Relaxed structures from a DFT study of a free-standing (-111) film of 6 cation layers cut from monoclinic (P21/c) Hf0.5Zr0.5O2; Hf and Zr in alternate planes, with 2 H2O taken up on each face, doped with 2 Y for Hf and 1 O vacancy per 44 Å² cell

They can include metastable forms, forms that only their symmetry keeps from distorting, and reference structures, such as a clean host or a free molecule. Many lattices were held, and may come from another functional. Learned potentials proposed many of the starting structures, and made any amorphous part.

A film (8 H, 10 Hf, 51 O, 2 Y and 12 Zr atoms), relaxed in r2SCAN+rVV10:
83
Lattice="6.7262 0 0 3.2387 6.5365 0 0 0 35" pbc="T T F"
H 1.572 0.997 7.005
H 5.026 0.316 7.166
H 3.844 1.338 7.231
O 4.849 1.261 7.28
O 2.231 1.417 7.566
H 1.743 3.44 7.824
O 8.503 4.316 8.254
O 5.585 3.631 8.821
O 0.192 0.132 8.946
Zr 3.659 4.54 9.347
Hf 5.418 1.609 9.466
O 7.272 6.531 9.529
Zr 2.102 0.947 9.622
O 3.471 2.508 9.568
Hf 7.083 4.547 9.918
O 7.366 2.365 10.254
O 5.172 5.491 10.498
O 9.033 4.751 10.807
O 5.221 1.756 11.503
O 2.384 1.15 11.889
O 6.895 4.289 12.041
Zr 7.138 2.062 12.399
O 4.077 4.084 12.743
Hf 5.409 5.682 12.653
O 0.248 0.05 12.752
Zr 8.877 4.999 12.849
Hf 3.898 2.086 13.072
O 7.368 6.419 13.436
O 1.926 3 13.627
O 5.806 2.408 13.959
O 5.254 5.75 14.671
O 9.087 5.157 15.058
O 3.675 1.814 15.201
Zr 7.142 6.115 15.6
O 0.824 1.626 15.847
Hf 2.2 3.162 15.884
Zr 5.63 2.544 15.989
O 7.051 4.098 16.249
Hf 3.92 6.16 16.173
O 4.122 4.018 16.561
O 5.446 0.554 16.729
O 5.798 6.454 17.043
O 2.284 2.83 17.934
O 5.477 2.613 18.303
O 3.651 5.914 18.306
Zr 3.904 3.914 18.759
Zr 5.746 0.72 19.064
O 7.616 5.881 19.131
Y 2.381 0.28 19.186
Y 7.335 3.706 19.352
O 7.475 1.517 19.898
O 5.354 4.735 19.991
O 2.645 3.84 20.315
O 5.218 1.273 20.973
O 2.569 0.472 21.493
O 7.102 3.587 21.648
Zr 7.3 1.395 22.008
O 3.601 5.891 22.031
Hf 5.59 4.989 22.151
Zr 2.327 4.31 22.348
O 4.278 3.437 22.478
Hf 4.044 1.41 22.66
O 7.553 5.747 22.963
O 2.103 2.303 23.184
O 5.966 1.565 23.544
O 5.364 5.378 24.162
O 2.551 4.549 24.506
O 3.813 1.144 24.819
Zr 7.355 5.489 25.091
Hf 2.37 2.563 25.4
O 7.155 3.494 25.417
O 1.016 1 25.525
Zr 5.775 1.88 25.596
Hf 4.054 5.494 25.652
O 4.262 3.405 26.064
O 8.867 6.369 26.224
O 5.876 5.661 26.783
H 5.928 6.528 27.219
O 2.214 2.238 27.451
O 6.349 2.332 27.778
H 7.36 2.285 27.811
H 6.139 3.273 27.863
H 2.873 2.678 27.995
